Computed values

* Co₆Mn₅Si [No. 71]: MACE-MPA-0 (machine-learned potential) heat of formation -0.18 eV/atom
* SnZnIrSr [No. 160]: HSE06 (remark: doubtful: it includes the strain energy of another functional's geometry) heat of formation -0.44 eV/atom
* NbRuO₄ [No. 113]: HSE06 (remark: doubtful: it includes the strain energy of another functional's geometry) heat of formation -1.96 eV/atom
* Al₅P₂AsSb₂ [No. 44]: SevenNet-0 (machine-learned potential) heat of formation -0.39 eV/atom